Calculated properties

Formula	Space group	Method	Remark	ΔHf [eV per atom]
VMn3Cu2O8	R-3m	PBEsol	-	-1.61
AlInBN3	Cmcm	r2SCAN+rVV10	doubtful: it includes the strain energy of another functional's geometry	-0.53
Li2NaF3	I4/mmm	SevenNet-l3i5 (machine-learned potential)	-	-2.85
La2ScAl3O9	P-3m1	PBE	-	-3.11
CoRuMoTi	Pmmm	PET-OMat-S (machine-learned potential)	-	-0.12
Nb3ReS4Se4	P3m1	PET-OMAD-S (machine-learned potential)	doubtful: it includes the strain energy of another functional's geometry	-0.81
Mg3ZnF8	Immm	PBE	-	-3.27
AlGaN2	R-3m	PET-MAD-S 1.6 (machine-learned potential)	-	-0.83
AuSbO2	R-3m	LDA	-	-0.74
Fe5Ir7B3	Pmma	PBE	-	-0.14
CoFeP	Amm2	PBE	-	-0.52
PbCd3S4	Amm2	PBEsol+D3(BJ)	doubtful: it includes the strain energy of another functional's geometry	-0.53